Computed values

orthorhombic GaRhY (Pnma), (010) face, thickness t = 4.3 Å by SG4 (remark: doubtful) -> density of states within about 0.2 eV of the Fermi level 0.884 states/eV per atom